{"compound": "WTiCAl", "space_group": "R3m", "system": "v_C^{0} center, 28-atom cell, from the pure elements", "method": "r2SCAN+SOC", "remark": "doubtful: it includes the strain energy of another functional's geometry", "energy of formation [eV]": 2.20}
{"compound": "ordered InP0.6As0.4", "space_group": "Cm", "system": "v_P^{0} center (site 1 of 2), 30-atom cell, from the pure elements", "method": "PET-OMat-S (machine-learned potential)", "energy of formation [eV]": 2.13}
{"compound": "BiSb3Se3Te3", "space_group": "Cm", "system": "v_Sb^{0} center (site 2 of 3), 30-atom cell, from the pure elements", "method": "PET-OMat-S+D3(BJ) (machine-learned potential)", "energy of formation [eV]": 1.66}
{"compound": "ordered Si0.5Sn0.5", "space_group": "P1", "system": "Sn_i^{0} center, 24-atom cell, Si-rich", "method": "GGA-PBEsol", "remark": "doubtful", "energy of formation [eV]": 1.34}
{"compound": "TaNb3C4", "space_group": "P-6m2", "system": "neutral B interstitial, 32-atom cell, from the pure elements", "method": "RPBE", "remark": "doubtful: it includes the strain energy of another functional's geometry", "energy of formation [eV]": 2.38}
{"compound": "ordered In0.375Ga0.5Al0.125P", "space_group": "Pm", "system": "v_In^{0} center (site 1 of 3), 32-atom cell, from the pure elements", "method": "LDA", "remark": "doubtful: it includes the strain energy of another functional's geometry", "energy of formation [eV]": 4.26}
{"compound": "ordered PtS0.5SeTe0.5", "space_group": "Pm", "system": "H_i^{0} center, 24-atom cell, from the pure elements", "method": "rev-vdW-DF2", "remark": "doubtful: it includes the strain energy of another functional's geometry", "energy of formation [eV]": 0.86}
{"compound": "rhombohedral Sb2Se3", "system": "Li_i^{0} center, 35-atom cell, Se-rich", "method": "PBE+D3(BJ)", "remark": "doubtful", "energy of formation [eV]": -1.09}
{"compound": "ordered Cd0.5Mg0.5S0.5Se0.5", "space_group": "R3m", "system": "S_Se^{0} center, 28-atom cell, from the pure elements", "method": "GGA-PBE", "energy of formation [eV]": -0.23}
{"compound": "rock-salt ZrN", "space_group": "Fm-3m", "system": "v_Zr^{0} center, 54-atom cell, N-rich", "method": "GGA-PBEsol", "energy of formation [eV]": -0.39}
{"compound": "SnSr2S4", "space_group": "Ama2", "system": "v_S^{0} center (3-fold site), 28-atom cell, from the pure elements", "method": "GGA-PBEsol", "energy of formation [eV]": 1.49}
{"compound": "ordered MoS0.5Te1.5", "space_group": "P3m1", "system": "v_S^{0} center, 24-atom cell, from the pure elements", "method": "MACE-MPA-0 (machine-learned potential)", "remark": "doubtful: it includes the strain energy of another functional's geometry", "energy of formation [eV]": 2.88}
{"compound": "GeSi2", "space_group": "Imm2", "system": "Cu_i^{0} center, 30-atom cell, Ge-rich", "method": "GGA-PBE", "energy of formation [eV]": 1.51}
{"compound": "Al2CO", "space_group": "P-6m2", "system": "neutral O vacancy, 32-atom cell, from the pure elements", "method": "WC", "remark": "doubtful: it includes the strain energy of another functional's geometry", "energy of formation [eV]": 5.54}
{"compound": "cubic Y2O3", "space_group": "Ia-3", "system": "neutral Y vacancy (site 2 of 2), 40-atom cell, O-rich", "method": "GGA-PBE", "energy of formation [eV]": 4.46}
{"compound": "Ti2WNbO8", "space_group": "Pm", "system": "v_Ti^{0} center (site 1 of 2), 24-atom cell, from the pure elements", "method": "r²SCAN", "energy of formation [eV]": 5.22}